| crystal | symmetry | functional | high-frequency relative permittivity |
|---|---|---|---|
| orthorhombic ScAgS2 | C222_1 | DFT (r2SCAN) | 8.05 |